{"formula": "TiSn7O16", "sg": "Immm", "case": "O migration by the vacancy mechanism, charge: -2, path: the easiest", "xc": "HSE06 on a learned potential's paths", "activation barrier for hopping [eV]": 1.28}
{"formula": "Mn3GeC", "sg": "Pm-3m, no. 221", "case": "(111) face, terminated by C over Mn3Ge and, on the other side, terminated by Mn3Ge over C", "xc": "DFT (r2SCAN)", "surface energy γ̄ (mean of top and bottom surfaces) [J/m^2]": 1.67, "mean tensile surface stress τ (in-plane average) [N/m]": 1.8}
{"formula": "HoHSe", "sg": "P-6m2", "case": "(11-22) surface, ending in HoHSe over HoHSe, from the bulk band edges", "xc": "hybrid DFT (HSE06)", "remark": "4f levels left out", "EA [eV]": 2.24}
{"formula": "Ba2PdGa10", "sg": "I4/mmm", "case": "(001) surface, ending in Ga over 2 Ga and Ga", "xc": "DFT (r2SCAN)", "work function [eV]": 4.22}